| Crystal | Space group | System | Theory | Migration barrier for interstitial Cu along the easiest path, by HSE06 [eV] |
|---|---|---|---|---|
| barium indium niobate | Fm-3m, No. 225 | - | HSE06 (on a learned potential's structures, which DFT didn't relax again where its forces were small, with any size correction from that potential's own relaxations, and in HSE06's lattice) | 1.178 |
| Zn2TeSe | P-4m2 | ion: Cu, by: interstitial, directions: 1 | a search for hops corrected in HSE06 (with a learned potential, which alone relaxed some or all structures) | 0.03 |